First-principles data

Q: What does DFT-r2SCAN give for TiMn$_{2}$Au$_{2}$ in I4/mmm, #139?
A: The ΔE$_{f}$ is -0.3 eV atom⁻¹.

Q: What does DFT-HSE06 give for KPdF$_{3}$ in Pnma, #62?
A: The ΔE$_{f}$ is -2.0 eV atom⁻¹.

Task: estimate the DFT-r2SCAN result for Eu$_{3}$(BO$_{3}$)$_{2}$ in R-3m, #166.
Answer: ΔE$_{f}$ -3.0 eV atom⁻¹

When NaF (Fm-3m) is measured, the formation enthalpy is -576.5 kJ/mol (rocksalt, 298 K).
Task: estimate the DFT-HSE06 result for rock-salt NaF.
Answer: ΔE$_{f}$ -2.8 eV atom⁻¹

Q: What does r2SCAN+rVV10 give for Sn2(BO3)I in P321?
A: The ΔE$_{f}$ is -1.6 eV atom⁻¹.

Q: What does r2SCAN+U+rVV10 give for HgVCl$_{3}$ in Cmcm, #63?
A: The ΔE$_{f}$ is -1.1 eV atom⁻¹.

Task: estimate the r2SCAN+rVV10 result for NaAuTe$_{4}$ in P2$_{1}$/c, #14.
Answer: ΔE$_{f}$ -0.2 eV atom⁻¹

Task: estimate the DFT-r2SCAN result for AcCmTl$_{2}$Po$_{4}$ in I-4m2, #119.
Answer: ΔE$_{f}$ -1.0 eV atom⁻¹

Q: What does r2SCAN+rVV10 give for Rb$_{2}$Al$_{2}$Se$_{3}$S in P1, #1?
A: The ΔE$_{f}$ is -1.4 eV atom⁻¹.

Task: estimate the r2SCAN+U result for Fe2SiO4F in C2/m.
Answer: ΔE$_{f}$ -2.3 eV atom⁻¹

Q: What does r2SCAN+U give for Yb$_{2}$VO$_{4}$ in P4$_{2}$/ncm, #138?
A: The ΔE$_{f}$ is -3.2 eV atom⁻¹.

Q: What does DFT-r2SCAN give for Ba$_{2}$Sb in I4/mmm, #139?
A: The ΔE$_{f}$ is -1.1 eV atom⁻¹.

Task: estimate the r2SCAN+U result for V2ReO6 in P42/mnm.
Answer: ΔE$_{f}$ -2.2 eV atom⁻¹

Task: estimate the r2SCAN+rVV10 result for Sc$_{3}$CNCl$_{2}$ in P3m1, #156.
Answer: ΔE$_{f}$ -1.9 eV atom⁻¹

Task: estimate the r2SCAN+D4 result for CdTiI$_{6}$ in R3, #146.
Answer: ΔE$_{f}$ -0.8 eV atom⁻¹

Q: What does r2SCAN+U give for BiCoO$_{3}$ in Pbcm, #57?
A: The ΔE$_{f}$ is -1.3 eV atom⁻¹.